Calculated properties

r²SCAN predicts that GaZr3P (Cmcm) has an interband ε2 at 3 eV of 12 and an interband ε2 at 5 eV of 9.9.

r²SCAN predicts that AuSc6As2Se3 (C2/m) has an interband ε2 at 0.5 eV of 49, an interband ε2 at 0.75 eV of 32, an interband ε2 at 1 eV of 22, an interband ε2 at 1.25 eV of 15, an interband ε2 at 1.5 eV of 9.9 and an interband ε2 at 2 eV of 6.6.